r2SCAN meta-GGA predicts that LiPrTe (I4/mmm) has a r2SCAN product λ⟨ω²⟩ of EPC constant and mean square phonon frequency of 87 meV² and a r2SCAN logarithmically averaged phonon energy ħω_log of 13.8 meV.

r2SCAN meta-GGA predicts that Tm5Pb2Ge2 (Cmce) has a r2SCAN product λ⟨ω²⟩ of EPC constant and mean square phonon frequency of 50 meV² and a r2SCAN logarithmically averaged phonon energy ħω_log of 10.0 meV.

r2SCAN meta-GGA predicts that Tm2ReAl3 (P63/mmc) has a r2SCAN product λ⟨ω²⟩ of EPC constant and mean square phonon frequency of 150 meV² and an ω_log of 16.5 meV.